Computed values

MoSbTa (space group P4/nmm, no. 129) by r2SCAN+rVV10 -> intensity reflection coefficient at 450 nm 47 %, intensity reflection coefficient at 550 nm 57 %, intensity reflection coefficient at 633 nm 57 %, intensity reflection coefficient at 650 nm 56 %
K3S11Ta2 (space group C2/c, no. 15) by r2SCAN with spin–orbit coupling -> spin splitting ΔE_VB 0.00 meV, linear-in-k valence-band spin-splitting parameter 0.00 eV Å, spin splitting Δ_CB 0.00 meV, conduction-band spin-splitting constant α 0.00 eV Å
Ir4Nb5Rh (space group P4/mmm, no. 123) by DFT (r2SCAN) -> Nb-4d N(E_F) per eV per Nb atom 0.94, Rh-4d N(E_F) per eV per Rh atom 0.44, Ir-5d N(E_F) per eV per Ir atom 0.40
Mn2STe2 (space group R-3m, no. 166) by r2SCAN+rVV10 -> D(E_F) with spin-orbit interaction 0.33 per eV per atom
NaGd2CuS4 (space group Cmcm) by DFT (r2SCAN) -> E_hull 9 meV per atom, E_coh 4.94 eV/atom, calculated density 4.95 g cm⁻³
Y2ZrZn3 (space group P-3m1) by DFT (r2SCAN) -> net spin moment 0.00 μ_B/atom
Cs3ZrOF5 (space group I4mm) by DFT (r2SCAN) -> average QTAIM atomic volume of Cs 37.3 Å3, average QTAIM atomic volume of Zr 10.2 Å3, average QTAIM atomic volume of O 21.3 Å3, average QTAIM atomic volume of F 17.6 Å3
Ba3Hf2ZrO9 (space group P-3m1) by r2SCAN with spin–orbit coupling -> spin splitting ΔE_VB 0.00 meV, linear-in-k valence-band spin-splitting parameter 0.00 eV Å, conduction-band split-off energy 0.19 eV, spin splitting Δ_CB 0.00 meV, conduction-band spin-splitting constant α 0.00 eV Å